Calculated properties

| crystal | symmetry | method | incompressibility [GPa] | expt. |
|---|---|---|---|---|
| Ca₈N₅ | F4̄3m | r²SCAN | 58 | - |
| Zr₂Ru₃In | P4/mmm | r²SCAN | 188 | - |
| ZrPdPtZn | I4̄m2 | r²SCAN | 174 | - |
| Hf2Al | I4/mcm | r²SCAN | 116 | - |
| Sr₃AlP₃ | Pnma | r²SCAN+rVV10 | 48 | - |
| IrAs3 | Im-3 | r²SCAN | 143 | bulk modulus 150 GPa (skutterudite) |
| Ca6Ag5Sn | Immm | r²SCAN | 41 | - |
| Pd4Au3 | Immm | r²SCAN | 172 | - |